Simulation summary

At the r2SCAN+rVV10 level, the reaction Ru(C5H5)(CO)2* + H2 → RuH(CO)2* + CpH on amorphous SiO2 with 4.1 OH per nm², carrying the product of O-H* + RuCpEt(CO)2 → O-Ru(C5H5)(CO)2* + C2H6 (surface cell area 1.45 nm²) (remark: not checked against measurements; one patch of a glass that a learned potential made; other bonds change too; the precursor's own reaction is doubtful; the slab has a lower form) shows an energy of the adsorbed products relative to the separated reactants of 1.03 eV and a by-product desorption energy of 0.27 eV. At the LAK with a full core hole on r2SCAN geometries level, an O atom (neighbours Ga at 1.78 Å (which has 3 O), Ga at 1.90 Å (4 O), In at 2.26 Å (5 O); 2.83 Å from the defect) at an O vacancy (charge +2; the missing O was bonded to 1 In, 1 Ga and 2 Zn; nearest metals In at 2.2 Å, Ga at 2.4 Å, Zn at 2.4 Å, Zn at 2.5 Å and In at 3.6 Å) in amorphous InGaZnO4 (cooled at 270 K/ps) (1 eV broadening, energy scale calibrated to ZnO's measured peak) (remark: not checked against measurements; a learned potential made the glass) shows an O K-edge σ_abs at peak 1 of 4 of 0.39 Mb, an O K-edge absorption cross section at the 2nd of 4 peaks of 0.84 Mb, a σ_peak (O K-edge XAS, peak 3 of 4) of 0.99 Mb and an O K-edge NEXAFS peak height (absolute cross section, 4th of 4 peaks) of 0.43 Mb.